DFT results

LaMg2InGa (No. 107) | DFT-r2SCAN | Mg quadrupolar coupling constant CQ (absolute value): 3.42 MHz | highest nuclear quadrupole resonance frequency of magnesium: 1.01 MHz | principal EFG component Vzz at the In site: -0.16 ×10²¹ V/m² | (Vxx − Vyy)/Vzz at the In site: 0.00 | In quadrupolar coupling constant CQ (absolute value): 3.02 MHz | highest nuclear quadrupole resonance frequency of indium: 0.503 MHz
Zr6TiGa2 (No. 189) | DFT-r2SCAN | Ga quadrupolar coupling constant CQ (absolute value): 7.24 MHz | highest nuclear quadrupole resonance frequency of gallium: 3.62 MHz
SrCrSn2F8 (Pmmm) | r²SCAN+U | Cr quadrupolar coupling constant CQ (absolute value): 22.0 MHz | highest nuclear quadrupole resonance frequency of chromium: 11.5 MHz | principal EFG component Vzz at the Sn site: -9.43 ×10²¹ V/m² | (Vxx − Vyy)/Vzz at the Sn site: 0.89
Pt7Ge2B2 (Cmmm) | DFT-r2SCAN | B quadrupolar coupling constant CQ (absolute value): 0.287 MHz | highest nuclear quadrupole resonance frequency of boron: 0.149 MHz
Hf5Ga3S (P63/mcm) | DFT-r2SCAN | S quadrupolar coupling constant CQ (absolute value): 5.36 MHz | highest nuclear quadrupole resonance frequency of sulfur: 2.68 MHz
Rb3Sc2HfTe6 (No. 12) | r²SCAN+rVV10 | Hf quadrupolar coupling constant CQ (absolute value): 232 MHz | highest nuclear quadrupole resonance frequency of hafnium: 49.8 MHz
Zr2NiSb2 (P63/mmc) | DFT-r2SCAN | Ni quadrupolar coupling constant CQ (absolute value): 15.4 MHz | highest nuclear quadrupole resonance frequency of nickel: 7.68 MHz
ZrNbGe (No. 129) | DFT-r2SCAN | Nb quadrupolar coupling constant CQ (absolute value): 2.03 MHz | highest nuclear quadrupole resonance frequency of niobium: 0.338 MHz | principal EFG component Vzz at the Ge site: -2.46 ×10²¹ V/m² | (Vxx − Vyy)/Vzz at the Ge site: 0.00 | Ge quadrupolar coupling constant CQ (absolute value): 11.7 MHz | highest nuclear quadrupole resonance frequency of germanium: 1.95 MHz
Nb2MoRh (No. 123) | DFT-r2SCAN | Mo quadrupolar coupling constant CQ (absolute value): 3.90 MHz | highest nuclear quadrupole resonance frequency of molybdenum: 1.17 MHz | principal EFG component Vzz at the Rh site: 7.66 ×10²¹ V/m² | (Vxx − Vyy)/Vzz at the Rh site: 0.00
LaMgRh2Ga2 (P-3m1) | DFT-r2SCAN | Mg quadrupolar coupling constant CQ (absolute value): 8.18 MHz | highest nuclear quadrupole resonance frequency of magnesium: 2.45 MHz | principal EFG component Vzz at the Rh site: 2.18 ×10²¹ V/m² | (Vxx − Vyy)/Vzz at the Rh site: 0.00 | principal EFG component Vzz at the Ga site: 3.45 ×10²¹ V/m² | (Vxx − Vyy)/Vzz at the Ga site: 0.00
Cs2GaTiI6 (No. 71) | r²SCAN+U+rVV10 | Ga quadrupolar coupling constant CQ (absolute value): 1.03 MHz | highest nuclear quadrupole resonance frequency of gallium: 0.518 MHz | principal EFG component Vzz at the Ti site: 7.99 ×10²¹ V/m² | (Vxx − Vyy)/Vzz at the Ti site: 0.07 | Ti quadrupolar coupling constant CQ (absolute value): 47.7 MHz | highest nuclear quadrupole resonance frequency of titanium: 10.2 MHz
KSO2Br (Pmmn) | r²SCAN+rVV10 | S quadrupolar coupling constant CQ (absolute value): 29.3 MHz | highest nuclear quadrupole resonance frequency of sulfur: 15.3 MHz | principal EFG component Vzz at the Br site: 18.6 ×10²¹ V/m² | (Vxx − Vyy)/Vzz at the Br site: 0.37 | Br quadrupolar coupling constant CQ (absolute value): 139 MHz | highest nuclear quadrupole resonance frequency of bromine: 70.8 MHz
Zr4MnBi (Pnma) | DFT-r2SCAN | Bi quadrupolar coupling constant CQ (absolute value): 98.8 MHz | highest nuclear quadrupole resonance frequency of bismuth: 16.2 MHz
TiNb4Zn (No. 123) | DFT-r2SCAN | Zn quadrupolar coupling constant CQ (absolute value): 4.86 MHz | highest nuclear quadrupole resonance frequency of zinc: 1.46 MHz
LiZn2GaCl6 (No. 15) | r²SCAN+rVV10 | Zn quadrupolar coupling constant CQ (absolute value): 5.56 MHz | highest nuclear quadrupole resonance frequency of zinc: 1.47 MHz | principal EFG component Vzz at the Ga site: -1.68 ×10²¹ V/m² | (Vxx − Vyy)/Vzz at the Ga site: 0.22 | Ga quadrupolar coupling constant CQ (absolute value): 6.97 MHz | highest nuclear quadrupole resonance frequency of gallium: 3.51 MHz
Ca2Rh5Ga2Si (No. 127) | DFT-r2SCAN | Ga quadrupolar coupling constant CQ (absolute value): 6.52 MHz | highest nuclear quadrupole resonance frequency of gallium: 3.49 MHz | principal EFG component Vzz at the Si site: 2.59 ×10²¹ V/m² | (Vxx − Vyy)/Vzz at the Si site: 0.00
C10H20I2N2O2Si2 (No. 14) | r²SCAN+rVV10 | I quadrupolar coupling constant CQ (absolute value): 317 MHz | highest nuclear quadrupole resonance frequency of iodine: 93.5 MHz
Sc3Cu3Ge2Si (No. 189) | DFT-r2SCAN | Cu quadrupolar coupling constant CQ (absolute value): 0.660 MHz | highest nuclear quadrupole resonance frequency of copper: 0.359 MHz | principal EFG component Vzz at the Ge site: -6.80 ×10²¹ V/m² | (Vxx − Vyy)/Vzz at the Ge site: 0.00 | Ge quadrupolar coupling constant CQ (absolute value): 32.2 MHz | highest nuclear quadrupole resonance frequency of germanium: 5.37 MHz
Ti4CrSb2 (No. 140) | DFT-r2SCAN | Cr quadrupolar coupling constant CQ (absolute value): 6.84 MHz | highest nuclear quadrupole resonance frequency of chromium: 3.42 MHz | principal EFG component Vzz at the Sb site: 11.1 ×10²¹ V/m² | (Vxx − Vyy)/Vzz at the Sb site: 0.22 | Sb quadrupolar coupling constant CQ (absolute value): 146 MHz | highest nuclear quadrupole resonance frequency of antimony: 43.5 MHz
YBiMoO6 (P-31c) | DFT-r2SCAN | O quadrupolar coupling constant CQ (absolute value): 2.38 MHz | highest nuclear quadrupole resonance frequency of oxygen: 0.705 MHz
SrPt3In2 (No. 191) | DFT-r2SCAN | In quadrupolar coupling constant CQ (absolute value): 257 MHz | highest nuclear quadrupole resonance frequency of indium: 42.8 MHz
Mn2PdN (R-3m) | DFT-r2SCAN | N quadrupolar coupling constant CQ (absolute value): 0.531 MHz | highest nuclear quadrupole resonance frequency of nitrogen: 0.514 MHz
MgZr4Pd (P4/mmm) | DFT-r2SCAN | Pd quadrupolar coupling constant CQ (absolute value): 116 MHz | highest nuclear quadrupole resonance frequency of palladium: 34.9 MHz
Zr3Rh2CuAl3 (No. 189) | DFT-r2SCAN | Al quadrupolar coupling constant CQ (absolute value): 5.42 MHz | highest nuclear quadrupole resonance frequency of aluminum: 1.45 MHz
Er2MgGe2 (No. 127) | DFT-r2SCAN | Ge quadrupolar coupling constant CQ (absolute value): 46.4 MHz | highest nuclear quadrupole resonance frequency of germanium: 7.34 MHz
Sc2NiPt9 (No. 123) | DFT-r2SCAN | Ni quadrupolar coupling constant CQ (absolute value): 9.28 MHz | highest nuclear quadrupole resonance frequency of nickel: 4.67 MHz
Na2BaCuV2O8 (C2/c) | r²SCAN+U | Ba quadrupolar coupling constant CQ (absolute value): 66.2 MHz | highest nuclear quadrupole resonance frequency of barium: 33.1 MHz | principal EFG component Vzz at the Cu site: -16.6 ×10²¹ V/m² | (Vxx − Vyy)/Vzz at the Cu site: 0.08 | Cu quadrupolar coupling constant CQ (absolute value): 88.5 MHz | highest nuclear quadrupole resonance frequency of copper: 44.3 MHz
CrRh5Pd2 (No. 139) | DFT-r2SCAN | Pd quadrupolar coupling constant CQ (absolute value): 20.6 MHz | highest nuclear quadrupole resonance frequency of palladium: 6.18 MHz
LuNiAl2 (No. 63) | DFT-r2SCAN | Ni quadrupolar coupling constant CQ (absolute value): 11.0 MHz | highest nuclear quadrupole resonance frequency of nickel: 5.51 MHz | principal EFG component Vzz at the Al site: 2.02 ×10²¹ V/m² | (Vxx − Vyy)/Vzz at the Al site: 0.16 | Al quadrupolar coupling constant CQ (absolute value): 7.16 MHz | highest nuclear quadrupole resonance frequency of aluminum: 2.14 MHz
K3Gd(BO3)2 (No. 58) | DFT-r2SCAN | B quadrupolar coupling constant CQ (absolute value): 2.59 MHz | highest nuclear quadrupole resonance frequency of boron: 1.30 MHz
MgAs2Se4 (C2/m) | DFT-r2SCAN | As quadrupolar coupling constant CQ (absolute value): 15.8 MHz | highest nuclear quadrupole resonance frequency of arsenic: 8.28 MHz
Hf3Pd4Ge2Si2 (No. 71) | DFT-r2SCAN | Ge quadrupolar coupling constant CQ (absolute value): 40.9 MHz | highest nuclear quadrupole resonance frequency of germanium: 6.78 MHz | principal EFG component Vzz at the Si site: -1.73 ×10²¹ V/m² | (Vxx − Vyy)/Vzz at the Si site: 0.36